First-principles data

Ba5InI4 in I4/m, No. 87 | r2SCAN+rVV10 | I quadrupolar coupling constant CQ (absolute value): 46.8 MHz | highest-frequency I NQR line: 12.7 MHz
Ti2CuBi3 in P-4m2, No. 115 | DFT (r2SCAN) | Cu quadrupolar coupling constant CQ (absolute value): 5.15 MHz | highest-frequency Cu NQR line: 2.58 MHz
Sc3ZrNi in C2/m | DFT (r2SCAN) | Ni quadrupolar coupling constant CQ (absolute value): 7.18 MHz | highest-frequency Ni NQR line: 3.63 MHz
LaMg2InSn in I4mm, No. 107 | DFT (r2SCAN) | Mg quadrupolar coupling constant CQ (absolute value): 2.34 MHz | highest-frequency Mg NQR line: 0.636 MHz | In-site Vzz: 5.63 ×10²¹ V/m² | (Vxx − Vyy)/Vzz at the In site: 0.00 | In quadrupolar coupling constant CQ (absolute value): 105 MHz | highest-frequency In NQR line: 17.5 MHz